Simulation summary

Within DFT-HSE06, Mg on C's site next to interstitial H in C [Fd-3m] (charge 0, spin 1/2, about Cs symmetry, nucleus: C with 4 C at 1.50 to 1.60 Å and 1 Mg at 2.01 Å, 1.53 Å from the atom with the most spin, mean of 2 alike) is found to have a ¹³C isotropic hyperfine parameter a_iso of -10.1 MHz, a dipolar ¹³C hyperfine coupling constant T (A∥ = a_iso + 2T) of 1.45 MHz, a Voronoi spin population of the atom of 0.001 electrons, a local s-channel spin population (PAW-sphere projection) of -0.002 electrons and a net p-electron spin within the atom's projector augmented-wave sphere of -0.003 electrons.

The reaction AsH2C(CH3)3(g) + CH3* → AsHC(CH3)3* + CH4(g) (exchange with a surface group; the molecule's H atom bonds to the surface group's C atom, and the rest of the molecule stays on the surface) at a surface Ga atom on otherwise uncovered (110) surface of GaSb (a neighbouring Sb bears H, 1.58 nm² cell) was studied in ωB97M-V//r2SCAN+rVV10 (remark: not checked against measurements), where its barrier height referenced to the adsorbed state equals 1.52 eV, its TS energy vs. separated reactants equals 0.42 eV and its ΔE‡_rev (adsorbed products) equals 1.58 eV.

A Zn atom (bonded to 4 O; 3.92 Å from the defect) at interstitial H (charge +1; as a hydroxyl; nearest metals In at 2.5 Å, In at 2.6 Å, Ga at 2.6 Å, Zn at 2.7 Å and In at 2.7 Å) in In-Ga-Zn oxide (amorphous, 2:1:3 metal atomic ratio) was studied in HSE06 on r2SCAN geometries (remark: such values missed their lab check; a learned potential made the glass), where its C_Q (e²qQ/h) of ⁶⁷Zn equals 16.7 MHz.

The band of the umbrella of SiH3 bonded to Si (one mode per cell) at the reacting site after the step Si2H6(g) → Si2H5* + H* (at two neighbouring top atoms (bare Si and bare Si)) on otherwise hydrogen-terminated Si(111) surface (1.2 nm² cell) was studied in r2SCAN+rVV10 (remark: the product may have lower forms), where its harmonic frequency ω equals 866 1/cm and its harmonic frequency ω of the deuterated analog (D for H) equals 640 1/cm.